First-principles data

When gaseous BMe2(hfac) (name: (hexafluoroacetylacetonato)dimethylborane) is calculated with binary-encounter-Bethe (BEB) theory on Hartree-Fock orbitals with an ωB97M-V threshold (remark: not checked against measurements), the total electron-impact ionization cross section at 10 eV is 0.0182 Å², the total electron-impact ionization cross section at 12 eV is 0.253 Å², the total electron-impact ionization cross section at 15 eV is 1.05 Å², the total electron-impact ionization cross section at 20 eV is 3.85 Å², the total electron-impact ionization cross section at 30 eV is 10.4 Å² and the total electron-impact ionization cross section at 50 eV is 17.8 Å².
When gaseous MoBr2(CO) (name: dibromo(carbonyl)molybdenum) is calculated with binary-encounter-Bethe (BEB) theory on G0W0 levels//ωB97X-D3(BJ) (remark: not checked against measurements), the total electron-impact ionization cross section at 10 eV is 0.244 Å², the total electron-impact ionization cross section at 12 eV is 1.48 Å², the total electron-impact ionization cross section at 15 eV is 4.36 Å², the total electron-impact ionization cross section at 20 eV is 8.31 Å², the total electron-impact ionization cross section at 30 eV is 13.3 Å² and the total electron-impact ionization cross section at 50 eV is 16.7 Å².
We ran binary-encounter-Bethe (BEB) theory on Hartree-Fock orbitals with an ωB97M-V threshold on gaseous NiCl (name: nickel monochloride) (remark: not checked against measurements; its ionization threshold is unsure; an electronic state is unsure) and found that its total electron-impact ionization cross section at 10 eV is 0.0875 Å², its total electron-impact ionization cross section at 12 eV is 0.575 Å² and its total electron-impact ionization cross section at 15 eV is 1.64 Å².
When gaseous WOF2 (name: difluorooxotungsten) is calculated with binary-encounter-Bethe (BEB) theory on G0W0 levels//ωB97X-D3(BJ) (remark: not checked against measurements), the total electron-impact ionization cross section at 10 eV is 0.172 Å², the total electron-impact ionization cross section at 12 eV is 0.507 Å², the total electron-impact ionization cross section at 15 eV is 1.06 Å², the total electron-impact ionization cross section at 20 eV is 2.54 Å², the total electron-impact ionization cross section at 30 eV is 5.01 Å² and the total electron-impact ionization cross section at 50 eV is 7.32 Å².
When gaseous GaH2(NiPr2) (name: (diisopropylamido)dihydridogallium) is calculated with binary-encounter-Bethe (BEB) theory on G0W0 levels//ωB97X-D3(BJ) (remark: not checked against measurements), the total electron-impact ionization cross section at 10 eV is 0.297 Å², the total electron-impact ionization cross section at 12 eV is 0.898 Å², the total electron-impact ionization cross section at 15 eV is 3.26 Å², the total electron-impact ionization cross section at 20 eV is 8.72 Å², the total electron-impact ionization cross section at 30 eV is 16.5 Å² and the total electron-impact ionization cross section at 50 eV is 22.7 Å².
When gaseous VCl3I (name: trichloroiodovanadium) is calculated with binary-encounter-Bethe (BEB) theory on G0W0 levels//ωB97X-D3(BJ) (remark: not checked against measurements), the total electron-impact ionization cross section at 10 eV is 0.0217 Å², the total electron-impact ionization cross section at 12 eV is 0.661 Å², the total electron-impact ionization cross section at 15 eV is 3.31 Å², the total electron-impact ionization cross section at 20 eV is 7.93 Å², the total electron-impact ionization cross section at 30 eV is 13.7 Å² and the total electron-impact ionization cross section at 50 eV is 17.9 Å².
When gaseous Ni(PF3)3 (name: tris(trifluorophosphine)nickel) is calculated with binary-encounter-Bethe (BEB) theory on Hartree-Fock orbitals with an ωB97M-V threshold (remark: not checked against measurements; its ionization threshold is unsure), the total electron-impact ionization cross section at 10 eV is 0.0597 Å², the total electron-impact ionization cross section at 12 eV is 0.287 Å² and the total electron-impact ionization cross section at 15 eV is 0.785 Å².
We ran binary-encounter-Bethe (BEB) theory on Hartree-Fock orbitals with an ωB97M-V threshold on gaseous ZrFCl (name: chlorofluorozirconium) (remark: not checked against measurements; its ionization threshold is unsure) and found that its total electron-impact ionization cross section at 10 eV is 0.750 Å², its total electron-impact ionization cross section at 12 eV is 1.28 Å² and its total electron-impact ionization cross section at 15 eV is 2.43 Å².
We ran binary-encounter-Bethe (BEB) theory on G0W0 levels//ωB97X-D3(BJ) on gaseous AlH(NCO) (name: hydrido(isocyanato)aluminium) (remark: not checked against measurements) and found that its total electron-impact ionization cross section at 10 eV is 0.221 Å², its total electron-impact ionization cross section at 12 eV is 0.568 Å², its total electron-impact ionization cross section at 15 eV is 1.54 Å², its total electron-impact ionization cross section at 20 eV is 3.34 Å², its total electron-impact ionization cross section at 30 eV is 5.85 Å² and its total electron-impact ionization cross section at 50 eV is 7.82 Å².
When gaseous CHClBr (name: bromochloromethyl radical) is calculated with binary-encounter-Bethe (BEB) theory on G0W0 levels//ωB97X-D3(BJ) (remark: not checked against measurements), the total electron-impact ionization cross section at 10 eV is 0.127 Å², the total electron-impact ionization cross section at 12 eV is 0.449 Å², the total electron-impact ionization cross section at 15 eV is 1.77 Å², the total electron-impact ionization cross section at 20 eV is 4.16 Å², the total electron-impact ionization cross section at 30 eV is 7.31 Å² and the total electron-impact ionization cross section at 50 eV is 9.68 Å².
We ran binary-encounter-Bethe (BEB) theory on G0W0 levels//ωB97X-D3(BJ) on gaseous AlH3(NCMe) (name: (acetonitrile)trihydridoaluminium) (remark: not checked against measurements) and found that its total electron-impact ionization cross section at 10 eV is 0.0191 Å², its total electron-impact ionization cross section at 12 eV is 0.856 Å², its total electron-impact ionization cross section at 15 eV is 2.29 Å², its total electron-impact ionization cross section at 20 eV is 4.79 Å², its total electron-impact ionization cross section at 30 eV is 8.21 Å² and its total electron-impact ionization cross section at 50 eV is 10.6 Å².
We ran binary-encounter-Bethe (BEB) theory on G0W0 levels//ωB97X-D3(BJ) on gaseous RuCl2(OH) (name: dichloro(hydroxo)ruthenium) (remark: not checked against measurements; a ground state's spin is unsure) and found that its total electron-impact ionization cross section at 10 eV is 0.0186 Å², its total electron-impact ionization cross section at 12 eV is 0.415 Å², its total electron-impact ionization cross section at 15 eV is 2.23 Å², its total electron-impact ionization cross section at 20 eV is 5.53 Å², its total electron-impact ionization cross section at 30 eV is 9.89 Å² and its total electron-impact ionization cross section at 50 eV is 13.4 Å².
We ran binary-encounter-Bethe (BEB) theory on G0W0 levels//ωB97X-D3(BJ) on gaseous TeI4 (name: tellurium tetraiodide) (remark: not checked against measurements) and found that its total electron-impact ionization cross section at 10 eV is 1.15 Å², its total electron-impact ionization cross section at 12 eV is 4.56 Å², its total electron-impact ionization cross section at 15 eV is 10.2 Å², its total electron-impact ionization cross section at 20 eV is 17.2 Å², its total electron-impact ionization cross section at 30 eV is 24.9 Å² and its total electron-impact ionization cross section at 50 eV is 28.5 Å².
When gaseous AsCl2(NiPr2) (name: dichloro(diisopropylamino)arsine) is calculated with binary-encounter-Bethe (BEB) theory on G0W0 levels//ωB97X-D3(BJ) (remark: not checked against measurements), the total electron-impact ionization cross section at 10 eV is 0.167 Å², the total electron-impact ionization cross section at 12 eV is 1.00 Å², the total electron-impact ionization cross section at 15 eV is 4.26 Å², the total electron-impact ionization cross section at 20 eV is 11.3 Å², the total electron-impact ionization cross section at 30 eV is 21.3 Å² and the total electron-impact ionization cross section at 50 eV is 29.1 Å².